Simulation summary

Calculations on SrZrCu$_4$Al$_2$ in P-6m2, #187 with DFT-r2SCAN yield an Im ε$_{inter}$ at ħω = 0.5 eV of 19, an Im ε$_{inter}$ at ħω = 0.75 eV of 32, an Im ε$_{inter}$ at ħω = 1 eV of 33, an Im ε$_{inter}$ at ħω = 1.25 eV of 23, an Im ε$_{inter}$ at ħω = 1.5 eV of 18 and an Im ε$_{inter}$ at ħω = 2 eV of 17.

Calculations on Pd$_3$Ag$_4$ in C2/m, #12 with DFT-r2SCAN yield a density of states at the Fermi energy of 0.44 per eV per atom.